Simulation summary

rev-vdW-DF2 gives solid Nd(C12H22NO2)3 (C12H22NO2 has SMILES CCC(C=C([O-])C(C)(C)C)=NCCOC) (molecular solid crystallizing in P-1, primitive cell containing 2 formula units) a mass per unit volume of 1.315 g/cm³.

PBEsol predicts that random vacancies on the Ni sublattice of trigonal Al3Ni2 (P-3m1, trigonal) (c = 12.0/100 per lattice site, or 30% relative to Ni sites only) has a crystallographic density Dx of 4.13 g/cm³ and a volume change relative to the perfect crystal with the same number of lattice sites (uncertainty at least 0.5 percentage points) of -2.4 %.

r2SCAN+rVV10 predicts that Hf0.5Zr0.5O2:(Sc,Ta) in the polar Pca2₁ phase, on 6.25% and 6.25% of cation sites respectively (relaxed lattice parameters and positions (zero stress), one Hf14Zr14Sc2Ta2O64 SQS, no configurational averaging) has a volumetric mass density of 8.194 g/cm³ and an ω_eff of the polar phonons of 310 cm⁻¹.

r2SCAN+rVV10 predicts that polar orthorhombic (Pca21) HfO2 with Ti on 12.5% of the cation sites (relaxed lattice parameters and positions (zero stress), one Hf28Ti4O64 SQS, no configurational averaging) has a volumetric mass density of 9.909 g/cm³ and an ω_eff of the polar phonons of 292 cm⁻¹.

r2SCAN+rVV10 predicts that monoclinic (P21/c) Hf0.5Zr0.5O2 with Ti on 6.25% of the cation sites (clamped to the polar phase's (001) plane at +3% biaxial strain, in its own lowest orientation, one quasi-random Hf15Zr15Ti2O64 cell) has a volumetric mass density of 7.672 g/cm³ and an ω_eff of the polar phonons of 332 cm⁻¹.

r2SCAN+rVV10 gives Ce-doped m-ZrO2 (P21/c), 6.25 cat% Ce (-1% biaxial strain relative to the polar phase's (001) plane, lowest-energy orientation for this phase, one Zr30Ce2O64 SQS cell) a volumetric mass density of 6.015 g/cm³ and an ω_eff of the polar phonons of 351 cm⁻¹.

rev-vdW-DF2 predicts that solid Cu(O2CtBu) (structural motif: chains, space group: P-1, formula units per primitive cell: 10) has a mass per unit volume of 1.680 g/cm³.

r2SCAN+rVV10 predicts that P42/nmc-phase ZrO2 whose cation sites are 9.38% Ca and whose O sites are 4.69% vacant, the vacancies compensating the dopant (relaxed lattice parameters and positions (zero stress), one Zr29Ca3O61 SQS, no configurational averaging) has a volumetric mass density of 5.761 g/cm³ and an ω_eff of the polar phonons of 243 cm⁻¹.